DFT results

IrNiSi2 in Pmn21 by LDA -> volume 13 Å³ per atom
PbGe4C5 in #160 by GFN1-xTB (tight binding) -> volume 13 Å³ per atom
Pd2GeSi in Pmc21 by PET-MAD-S 1.6 (machine-learned potential) -> volume 15 Å³ per atom
Mg3ZnO4 in Pm-3m by PET-MAD-S 1.6 (machine-learned potential) -> volume 9 Å³ per atom
InGaSbAs in R3m by GGA-PBEsol -> volume 28 Å³ per atom
ordered Cd0.6Hg0.2Zn0.2Te in #160 by PET-OMAD-S (machine-learned potential) -> volume 33 Å³ per atom
MgBrI in #156 by LDA -> volume 29 Å³ per atom
ordered TiPtGe0.5Si0.5 in #160 by MACE-MPA-0+D3(BJ) (machine-learned potential) -> volume 17 Å³ per atom